DFT results

At the PBEsol level, trigonal BaSi₂ (P3̄m1, no. 164) (at 4 GPa) (remark: doubtful) shows a density of states within about 0.2 eV of the Fermi level of 0.386 states/eV per atom.